Computed values

gas-phase reaction Al(CH3CH2CH2CH2)(CH3)2 → Al(C2H5)(CH3)2 + C2H4
functional: r2SCAN+rVV10//PBE0-D3(BJ)
remark: not checked against measurements
ΔH_298K of reaction: 112.5 kJ/mol

gas-phase reaction MoO2F2 → MoO2F + F
functional: PBE0-D3(BJ)
ΔH_298K of reaction: 538.9 kJ/mol
ΔrS at 298 K, 1 bar: 152 J/(mol K)

gas-phase reaction Zn(C2H5)(acac) → Zn(C2H5)(CH3) + CH3C(O)CHCO, acac: acetylacetonate
functional: r2SCAN+rVV10//PBE0-D3(BJ)
remark: not checked against measurements
ΔH_298K of reaction: 228.6 kJ/mol

homogeneous gas reaction in which HfF4 and AlCl3 swap ligands to yield HfClF3 and AlCl2F
functional: ωB97M-V//ωB97X-D3(BJ)
remark: not checked against measurements
298 K reaction enthalpy: -1.9 kJ/mol
Δ_rG(100 °C, 1 bar): -9.3 kJ/mol
Δ_rG(200 °C, 1 bar): -11.2 kJ/mol
Δ_rG(300 °C, 1 bar): -13.1 kJ/mol
Δ_rG(400 °C, 1 bar): -15.0 kJ/mol